Q: What does hybrid DFT (HSE06) give for a Zr-on-Sb substitution (ZrSb) in BiSbTe3 (P2/m) (an ordered alloy)?
A: The nearest-neighbour Zr–Te distance, charge state +1 is 2.92 Å and the off-center displacement of Zr (charge state +1) is 0.16 Å.